Simulation summary

Tl2TeCl6 in Fm-3m, +1.5% biaxial strain in the (001) plane; DFT (LDA) (remark: doubtful); hole mass (harmonic mean over directions) 2.130 m_e